HISS gives an N dangling bond bonded to two Si, close to the interface of Si3N4 on (001) Si (3.0 Å into the amorphous Si3N4 from interface 1, total charge 0, reaction: N-H + H′2 → N-H′ + HH′) (remark: one path at one site in one model; the products have a lower arrangement; not checked against measurements) an energy of the final state relative to the neutral passivated site alone and H2 in the gas of 0.72 eV.